Relaxed structures from a DFT study of As on Ga's site at the Ga core of the perfect 60° dislocation in GaAs (F-43m)

They can include metastable forms and reference structures, such as a clean host or a free molecule. Learned potentials proposed many of the starting structures, and made any amorphous part.

The defect in the dipole's cell (As289Ga287, charge -1, net moment 1 μB), relaxed in r2SCAN:
576
Lattice="18.9511 -19.7375 -0.8986 22.6495 19.7375 0.508 0 0 16.0337" pbc="T T T"
As 24.922 -0.397 -0.158
Ga 27.169 0.566 -0.195
As 23.037 -3.689 0.024
Ga 18.336 -2.883 0.004
Ga 25.35 -2.846 0.04
Ga 23.188 -6.157 0.147
As 16.099 -3.759 0.088
As 20.644 -16.854 0.202
Ga 23.022 -16.021 0.202
As 23.186 -13.554 0.234
As 25.605 -10.271 0.233
Ga 20.926 -9.446 0.223
As 20.88 -6.983 0.166
As 27.961 -6.916 0.214
Ga 16.261 -6.202 0.224
As 30.354 -3.444 0.197
Ga 16.111 -16.039 0.26
As 16.268 -13.584 0.321
Ga 25.55 -12.762 0.252
Ga 18.571 -12.739 0.262
As 18.621 -10.283 0.265
Ga 27.952 -9.434 0.275
Ga 30.307 -5.994 0.276
Ga 14.051 -9.498 0.384
As 14.005 -7.072 0.389
Ga 11.646 -3.021 0.416
As 11.139 -0.646 0.388
As 11.766 -10.317 0.509
Ga 32.895 -2.776 0.462
Ga 9.472 -6.37 0.619
As 33.581 -0.372 0.599
As 40.449 -0.437 0.638
Ga 35.966 0.433 0.646
As 7.159 -7.046 0.723
As 9.471 -3.987 0.743
As 36.45 2.865 0.827
Ga 5.17 -2.852 0.872
Ga 1.209 0.447 1.034
Ga 32.031 3.88 1.015
Ga 34.402 7.005 0.959
As 5.709 -0.436 1.068
Ga 8.135 0.331 1.066
As 8.82 2.745 1.138
As 32.09 6.292 1.063
As 29.848 2.905 1.232
Ga 29.808 10.283 1.163
Ga 11.355 3.451 1.269
As 11.312 6.003 1.254
Ga 13.648 6.924 1.332
Ga 27.543 7.107 1.252
As 13.654 9.444 1.279
As 27.508 9.522 1.262
Ga 16.001 10.267 1.347
As 16.066 12.751 1.343
Ga 25.327 13.599 1.339
As 18.402 6.151 1.415
As 25.307 6.186 1.366
Ga 20.709 6.982 1.413
As 20.666 9.445 1.379
Ga 22.97 10.285 1.355
As 23.024 12.742 1.377
Ga 18.425 13.553 1.388
As 18.631 16.016 1.439
As 25.501 16.05 1.414
As 14.447 -0.545 1.55
As 16.252 2.834 1.471
As 23.214 2.866 1.526
Ga 18.555 3.685 1.504
Ga 25.461 3.733 1.452
Ga 21.003 16.865 1.453
Ga 16.676 0.385 1.677
As 21.363 -0.44 1.759
Ga 23.618 0.425 1.754
As 28.409 -0.378 1.918
As 19.521 -3.717 2.03
Ga 21.797 -2.88 1.995
As 26.629 -3.639 2.084
Ga 14.932 -2.932 2.074
As 17.199 -16.881 2.248
Ga 19.532 -16.019 2.214
Ga 22.035 -12.729 2.239
As 22.091 -10.263 2.229
Ga 24.423 -9.445 2.227
As 17.417 -7.018 2.228
As 24.394 -6.968 2.167
Ga 19.695 -6.172 2.161
Ga 26.723 -6.123 2.196
Ga 29.007 -2.789 2.165
As 19.705 -13.561 2.258
Ga 15.16 -12.743 2.339
As 29.116 -10.316 2.299
Ga 17.473 -9.465 2.274
As 31.476 -6.887 2.317
As 15.189 -10.306 2.371
Ga 12.867 -6.271 2.41
Ga 33.858 -6.133 2.443
As 12.75 -3.857 2.398
Ga 10.629 -9.529 2.533
As 34.033 -3.656 2.478
Ga 36.466 -2.867 2.548
As 10.61 -7.128 2.594
As 37.019 -0.442 2.643
Ga 32.735 0.622 2.625
Ga 39.381 0.419 2.65
Ga 6.072 -6.204 2.752
Ga 8.461 -3.094 2.79
As 6.158 -3.772 2.851
As 30.324 0.774 2.865
Ga 35.417 3.762 2.854
As 35.518 6.19 2.937
As 2.274 -0.408 3.038
As 33.125 3.033 2.977
As 9.05 -0.727 3.094
Ga 4.651 0.44 3.071
As 5.202 2.868 3.103
Ga 7.65 3.623 3.137
Ga 30.966 7.104 3.08
As 30.956 9.51 3.141
Ga 28.778 3.918 3.18
As 7.756 6.115 3.163
As 28.682 6.327 3.228
Ga 10.136 6.893 3.237
As 12.666 2.705 3.312
Ga 12.486 10.322 3.264
Ga 26.385 10.32 3.285
As 26.42 12.755 3.328
Ga 13.147 0.234 3.432
As 26.616 2.885 3.447
Ga 14.987 3.635 3.431
As 14.876 6.122 3.361
As 21.879 6.161 3.423
Ga 17.205 6.964 3.405
Ga 24.159 7.008 3.371
As 17.178 9.441 3.363
As 24.107 9.46 3.352
Ga 19.507 10.263 3.382
As 19.57 12.729 3.393
Ga 21.899 13.567 3.391
Ga 24.432 16.897 3.434
As 19.765 2.858 3.534
Ga 22.041 3.702 3.513
As 22.098 16.026 3.452
As 17.902 -0.446 3.729
Ga 20.163 0.411 3.727
As 24.777 -0.444 3.801
Ga 27.006 0.439 3.778
As 23.012 -3.714 4.029
Ga 18.337 -2.881 4.012
Ga 25.317 -2.871 4.038
As 16.101 -3.755 4.096
As 20.641 -16.855 4.212
Ga 23.021 -16.022 4.211
As 23.185 -13.555 4.243
As 25.604 -10.271 4.242
Ga 20.92 -9.454 4.23
As 20.869 -6.995 4.173
As 27.961 -6.915 4.224
Ga 16.265 -6.196 4.232
Ga 23.176 -6.174 4.154
As 30.366 -3.438 4.227
Ga 16.107 -16.04 4.264
As 16.265 -13.586 4.327
Ga 25.549 -12.762 4.261
Ga 18.568 -12.743 4.269
As 18.615 -10.288 4.273
Ga 27.951 -9.433 4.283
Ga 30.306 -5.985 4.298
Ga 14.061 -9.485 4.391
As 14.01 -7.062 4.396
Ga 11.645 -3.022 4.423
As 11.139 -0.647 4.394
As 11.779 -10.291 4.515
Ga 32.923 -2.738 4.476
Ga 9.472 -6.373 4.626
As 7.159 -7.051 4.73
As 40.433 -0.434 4.66
As 33.617 -0.349 4.657
Ga 35.977 0.423 4.664
As 9.471 -3.989 4.75
As 36.452 2.857 4.829
Ga 5.171 -2.853 4.882
Ga 1.2 0.446 5.049
Ga 32.094 3.965 5.025
Ga 34.428 7.04 4.961
As 5.711 -0.436 5.078
Ga 8.136 0.332 5.075
As 8.821 2.745 5.147
As 32.118 6.359 5.057
As 29.818 3.258 5.25
Ga 29.808 10.277 5.169
Ga 11.357 3.451 5.278
As 11.312 6.003 5.263
Ga 13.649 6.923 5.341
Ga 27.549 7.085 5.259
As 13.655 9.444 5.289
As 27.512 9.506 5.271
Ga 25.328 13.599 5.348
Ga 30.238 0.885 5.438
Ga 25.452 3.73 5.425
As 18.403 6.15 5.424
As 25.306 6.182 5.37
Ga 20.71 6.981 5.421
As 20.667 9.444 5.388
Ga 16.001 10.269 5.359
Ga 22.971 10.283 5.363
As 23.025 12.741 5.386
As 16.064 12.756 5.358
Ga 18.423 13.556 5.4
As 25.502 16.05 5.424
As 16.252 2.833 5.48
As 23.209 2.861 5.534
Ga 18.555 3.684 5.513
As 18.624 16.02 5.455
Ga 20.997 16.867 5.465
As 14.447 -0.544 5.559
Ga 16.677 0.385 5.686
As 21.358 -0.441 5.779
As 28.221 -0.334 5.834
Ga 23.613 0.421 5.776
As 19.519 -3.719 6.039
Ga 21.795 -2.882 6.004
As 26.603 -3.652 6.084
Ga 14.933 -2.931 6.083
Ga 28.938 -2.723 6.126
Ga 19.526 -16.021 6.223
Ga 22.031 -12.733 6.247
As 22.087 -10.268 6.237
Ga 24.418 -9.451 6.236
As 17.416 -7.017 6.236
As 24.386 -6.976 6.174
Ga 19.694 -6.173 6.17
Ga 26.712 -6.128 6.201
As 17.191 -16.883 6.256
As 19.701 -13.563 6.266
Ga 15.161 -12.741 6.346
As 29.115 -10.316 6.307
Ga 17.473 -9.465 6.283
As 31.478 -6.891 6.326
As 15.19 -10.304 6.379
Ga 12.868 -6.268 6.419
As 12.751 -3.854 6.407
Ga 10.633 -9.524 6.543
Ga 33.856 -6.122 6.458
As 34.018 -3.643 6.505
As 10.612 -7.124 6.604
Ga 36.452 -2.864 6.566
Ga 32.415 0.694 6.564
As 36.988 -0.437 6.681
Ga 39.359 0.419 6.678
Ga 6.073 -6.206 6.76
Ga 8.464 -3.094 6.798
Ga 35.417 3.765 6.848
As 6.16 -3.774 6.859
As 35.521 6.194 6.939
As 2.274 -0.408 7.047
As 33.134 3.029 6.964
As 9.054 -0.727 7.101
Ga 4.651 0.44 7.08
As 5.202 2.868 7.112
Ga 7.65 3.623 7.146
Ga 30.982 7.112 7.093
As 7.756 6.115 7.171
Ga 10.136 6.893 7.246
As 30.96 9.517 7.152
As 12.668 2.705 7.322
Ga 28.72 3.965 7.263
As 28.686 6.364 7.273
Ga 12.486 10.32 7.274
Ga 26.388 10.316 7.291
As 26.422 12.751 7.335
Ga 13.15 0.234 7.442
Ga 14.989 3.635 7.441
As 14.877 6.121 7.37
As 21.878 6.16 7.432
Ga 17.205 6.964 7.413
Ga 24.159 7.004 7.377
As 17.178 9.441 7.372
As 24.109 9.457 7.359
Ga 19.507 10.263 7.391
As 19.571 12.729 7.402
Ga 21.899 13.567 7.399
Ga 24.432 16.897 7.443
As 19.765 2.857 7.545
As 26.575 2.932 7.466
Ga 22.04 3.703 7.52
As 22.098 16.025 7.459
As 17.897 -0.448 7.741
Ga 20.156 0.409 7.741
As 24.821 -0.419 7.825
Ga 27.042 0.522 7.771
As 23.017 -3.704 8.038
Ga 18.336 -2.882 8.022
Ga 25.322 -2.856 8.043
As 16.1 -3.756 8.106
As 20.639 -16.854 8.22
Ga 23.02 -16.022 8.22
As 25.603 -10.272 8.25
Ga 20.921 -9.452 8.239
As 20.872 -6.991 8.183
As 27.956 -6.917 8.228
Ga 16.264 -6.197 8.241
Ga 23.179 -6.168 8.162
As 30.328 -3.426 8.201
Ga 16.101 -16.042 8.27
As 16.262 -13.586 8.336
As 23.183 -13.555 8.251
Ga 25.549 -12.763 8.269
Ga 18.566 -12.743 8.277
As 18.617 -10.286 8.282
Ga 27.95 -9.434 8.291
Ga 30.296 -5.978 8.291
Ga 14.061 -9.486 8.399
As 14.009 -7.063 8.405
Ga 11.647 -3.021 8.433
As 11.141 -0.646 8.405
As 11.779 -10.296 8.523
Ga 32.864 -2.712 8.485
Ga 9.474 -6.37 8.636
As 33.407 -0.276 8.608
As 7.161 -7.047 8.741
As 40.437 -0.437 8.669
Ga 35.848 0.444 8.654
As 9.473 -3.987 8.76
As 36.437 2.862 8.832
Ga 5.172 -2.854 8.889
Ga 32.129 3.951 9.002
Ga 34.431 7.033 8.967
As 5.713 -0.437 9.085
Ga 8.138 0.331 9.083
Ga 1.202 0.447 9.058
As 32.121 6.346 9.068
As 8.821 2.745 9.155
As 29.882 3.141 9.208
Ga 29.81 10.282 9.181
Ga 11.356 3.451 9.286
As 11.312 6.003 9.271
Ga 27.542 7.112 9.288
As 13.656 9.443 9.298
As 27.509 9.526 9.291
As 18.404 6.149 9.433
As 25.303 6.198 9.387
Ga 13.649 6.923 9.35
Ga 20.71 6.981 9.43
As 20.668 9.443 9.396
Ga 16.001 10.269 9.367
Ga 22.971 10.283 9.369
As 23.027 12.741 9.393
As 16.066 12.756 9.365
Ga 18.425 13.556 9.408
Ga 25.329 13.598 9.354
As 25.504 16.049 9.43
As 16.254 2.833 9.491
As 23.201 2.864 9.549
Ga 18.558 3.684 9.524
Ga 25.433 3.75 9.459
As 18.625 16.019 9.462
Ga 20.997 16.864 9.473
As 14.45 -0.544 9.57
Ga 16.681 0.385 9.7
As 21.362 -0.44 9.79
As 28.264 -0.35 9.825
Ga 23.616 0.424 9.782
As 19.521 -3.716 10.049
Ga 21.797 -2.88 10.014
As 26.606 -3.65 10.091
Ga 14.934 -2.931 10.093
Ga 28.954 -2.759 10.145
Ga 30.249 0.925 10.088
Ga 19.523 -16.021 10.23
As 22.088 -10.266 10.246
Ga 24.419 -9.449 10.244
As 17.418 -7.015 10.245
As 24.388 -6.973 10.183
Ga 19.696 -6.171 10.179
Ga 26.715 -6.129 10.208
As 17.186 -16.883 10.262
As 19.7 -13.562 10.274
Ga 22.031 -12.732 10.255
As 29.116 -10.315 10.314
Ga 17.476 -9.461 10.291
As 31.474 -6.881 10.324
Ga 15.168 -12.734 10.356
As 15.193 -10.299 10.388
Ga 12.869 -6.269 10.428
As 12.752 -3.855 10.416
Ga 33.853 -6.114 10.456
As 34.012 -3.629 10.49
Ga 10.635 -9.526 10.552
As 10.612 -7.126 10.613
Ga 36.447 -2.857 10.565
As 36.944 -0.424 10.648
Ga 39.335 0.422 10.665
Ga 32.565 0.722 10.732
Ga 6.074 -6.205 10.77
Ga 8.463 -3.094 10.807
As 6.16 -3.773 10.869
Ga 35.447 3.782 10.864
As 33.16 3.078 10.984
As 35.528 6.206 10.953
As 9.052 -0.727 11.111
As 2.279 -0.409 11.053
Ga 4.654 0.44 11.087
As 5.202 2.869 11.12
Ga 30.99 7.107 11.103
Ga 7.651 3.623 11.153
Ga 28.759 3.922 11.232
As 7.756 6.115 11.179
As 30.961 9.512 11.161
As 12.667 2.705 11.329
As 28.703 6.33 11.264
Ga 10.136 6.893 11.254
Ga 12.485 10.325 11.278
Ga 26.383 10.33 11.307
As 26.42 12.761 11.347
Ga 13.147 0.234 11.45
Ga 14.988 3.634 11.449
As 14.876 6.12 11.378
As 21.878 6.161 11.443
Ga 17.205 6.963 11.421
Ga 24.154 7.016 11.391
As 17.179 9.439 11.378
As 24.106 9.466 11.37
Ga 19.508 10.262 11.398
As 19.573 12.727 11.408
Ga 21.901 13.565 11.407
Ga 24.434 16.896 11.449
As 26.596 2.923 11.466
Ga 22.043 3.704 11.539
As 22.101 16.023 11.466
As 19.768 2.857 11.559
As 17.91 -0.444 11.755
As 24.829 -0.426 11.832
Ga 20.175 0.412 11.76
Ga 27.049 0.507 11.783
As 23.021 -3.703 12.049
Ga 18.34 -2.879 12.033
As 16.104 -3.754 12.115
Ga 25.329 -2.863 12.056
As 20.638 -16.854 12.226
Ga 23.019 -16.022 12.227
Ga 20.922 -9.45 12.248
As 20.873 -6.989 12.191
As 27.958 -6.915 12.237
Ga 16.266 -6.196 12.25
Ga 23.181 -6.167 12.172
As 30.341 -3.43 12.221
Ga 16.108 -16.039 12.283
As 16.265 -13.584 12.347
As 23.184 -13.555 12.259
Ga 25.549 -12.762 12.277
Ga 18.568 -12.741 12.287
As 18.618 -10.285 12.291
As 25.604 -10.27 12.258
Ga 27.951 -9.434 12.299
Ga 30.302 -5.985 12.301
Ga 14.062 -9.485 12.409
As 14.011 -7.062 12.415
Ga 11.646 -3.022 12.441
As 11.14 -0.647 12.412
As 11.779 -10.294 12.534
Ga 32.887 -2.739 12.495
Ga 9.473 -6.373 12.645
As 7.161 -7.051 12.749
As 40.428 -0.433 12.657
As 33.516 -0.321 12.691
Ga 35.919 0.439 12.682
As 9.471 -3.989 12.769
Ga 5.172 -2.852 12.897
As 36.448 2.866 12.851
Ga 32.126 3.955 13.03
Ga 34.43 7.035 12.981
As 5.714 -0.436 13.093
Ga 8.138 0.332 13.092
Ga 1.198 0.447 13.056
As 32.119 6.35 13.087
As 8.821 2.746 13.163
As 29.881 3.135 13.227
Ga 29.812 10.277 13.19
Ga 11.356 3.452 13.294
As 11.312 6.004 13.279
Ga 27.55 7.095 13.28
As 13.655 9.445 13.302
As 27.513 9.514 13.289
As 18.402 6.15 13.441
As 25.306 6.199 13.389
Ga 13.649 6.924 13.357
Ga 20.707 6.982 13.44
As 20.666 9.444 13.405
Ga 16.001 10.27 13.37
Ga 22.969 10.284 13.382
As 23.026 12.742 13.403
As 16.065 12.756 13.363
Ga 18.424 13.557 13.411
Ga 25.326 13.604 13.366
As 25.503 16.053 13.44
As 16.251 2.833 13.498
Ga 18.554 3.684 13.533
Ga 25.462 3.755 13.468
As 18.625 16.021 13.459
Ga 20.998 16.866 13.476
As 14.446 -0.545 13.576
As 23.226 2.866 13.559
Ga 16.674 0.385 13.704
As 21.399 -0.429 13.809
As 28.287 -0.35 13.843
Ga 23.67 0.431 13.816
Ga 21.807 -2.873 14.026
As 19.529 -3.711 14.058
As 26.614 -3.649 14.104
Ga 14.933 -2.932 14.101
Ga 30.274 0.922 14.117
Ga 19.529 -16.02 14.24
As 24.391 -6.971 14.192
Ga 19.7 -6.167 14.188
Ga 26.719 -6.128 14.219
Ga 28.962 -2.762 14.162
As 17.194 -16.881 14.274
As 19.703 -13.561 14.283
Ga 22.033 -12.73 14.264
As 22.09 -10.264 14.255
As 29.116 -10.316 14.323
Ga 17.477 -9.46 14.301
Ga 24.421 -9.447 14.253
As 17.421 -7.013 14.254
As 31.478 -6.89 14.333
Ga 15.167 -12.734 14.367
As 15.193 -10.299 14.398
Ga 12.868 -6.269 14.437
As 12.751 -3.855 14.425
Ga 33.859 -6.133 14.463
As 34.03 -3.655 14.497
Ga 10.635 -9.525 14.563
As 10.613 -7.126 14.622
Ga 36.463 -2.868 14.573
As 37.003 -0.44 14.663
Ga 39.372 0.42 14.676
Ga 32.589 0.726 14.736
Ga 6.072 -6.204 14.776
Ga 8.462 -3.094 14.815
As 6.159 -3.772 14.877
Ga 35.443 3.782 14.879
As 33.156 3.079 15.009
As 35.526 6.205 14.965
As 9.051 -0.726 15.119
As 2.274 -0.407 15.056
Ga 4.651 0.441 15.093
As 5.202 2.869 15.127
Ga 30.985 7.11 15.122
Ga 7.65 3.623 15.161
As 7.756 6.115 15.188
As 30.964 9.514 15.173
As 12.666 2.705 15.338
Ga 28.809 3.941 15.293
As 28.699 6.348 15.271
Ga 10.136 6.893 15.262
Ga 12.487 10.319 15.286
Ga 26.384 10.323 15.307
As 14.875 6.122 15.386
As 21.878 6.161 15.448
Ga 17.204 6.965 15.429
Ga 24.158 7.007 15.401
As 17.177 9.441 15.385
As 24.108 9.459 15.378
Ga 19.506 10.264 15.406
As 19.571 12.729 15.415
As 26.42 12.757 15.351
Ga 21.899 13.568 15.415
Ga 13.146 0.234 15.457
As 26.624 2.954 15.478
Ga 14.986 3.636 15.457
Ga 22.045 3.704 15.541
As 22.1 16.026 15.472
Ga 24.433 16.899 15.458
As 19.768 2.858 15.561
As 17.899 -0.448 15.754
Ga 20.159 0.41 15.753
